{"formula": "NiGa2Cl8", "sg": "C2/c, monoclinic", "xc": "r2SCAN+U+rVV10", "effective mass of electrons [m0]": 32.00}
{"formula": "TbHS", "sg": "P-6m2", "xc": "r2SCAN meta-GGA", "effective mass of electrons [m0]": 0.30}
{"formula": "KTl2VCl6", "sg": "R-3, rhombohedral", "xc": "r2SCAN+U+rVV10", "effective mass of electrons [m0]": 6.50}
{"formula": "FrTa(PO4)2", "sg": "C2/m", "xc": "r2SCAN meta-GGA", "effective mass of electrons [m0]": 1.50}